Simulation summary

Calculations on intermetallic Li2CaAg2 in P4/mmm, #123 with r²SCAN yield a cell volume per atom of 21.3 Å³/atom.
Calculations on MgGa2SiN4 in Pmn21, #31 with HSE06+D3 yield a cell volume per atom of 10.7 Å³/atom.